* Ca<sub>2</sub>GeS<sub>3</sub> in Immm: r2SCAN shifted to the HSE06 gap theoretical offset of the absorption onset above the band gap 0.16 eV, photon energy hν at the 10 per micron onset of direct absorption 2.35 eV, α<sub>dir</sub>(589 nm) 0.00 per μm, theoretical maximum power conversion efficiency of a 0.5 μm thick solar cell from direct absorption 14.5 %